Computed values

compound; symmetry; functional; magnetization M [μB/atom]
KTlTe3; P1, No. 1; DFT (r2SCAN); 0.0
Al4As2O9; Pbam, No. 55; r²SCAN+rVV10; 0.0
HfNb4SnC4; R-3m, No. 166; DFT (PBEsol); 0.0
WO(P2O7); C2/m; r²SCAN+rVV10; 0.0
Mg5Pt5Zn6Al4; I-4, No. 82; DFT (r2SCAN); 0.0
HfRhSi; Pnma; DFT (PBEsol); 0.0
LiCuAs2; P21/c, No. 14; DFT (r2SCAN); 0.0
RbPd3Bi4; P-3m1, No. 164; DFT (r2SCAN); 0.0
UGeV2O10; C2/c, No. 15; DFT (r2SCAN); 0.0
Na3Hg2; P42/mnm, No. 136; DFT (r2SCAN); 0.0
Al3B4N; Cm; DFT (r2SCAN); 0.0
SrIr3Ge2; P6/mmm, No. 191; DFT (r2SCAN); 0.0
AgGe2SbTe4; R-3m; r²SCAN+rVV10; 0.0
CoNiP; P4/nmm, No. 129; DFT (r2SCAN); 0.0
NaTl2; P6/mmm, No. 191; DFT (r2SCAN); 0.0
TlBiGe2Se6; P1, No. 1; r²SCAN+rVV10; 0.0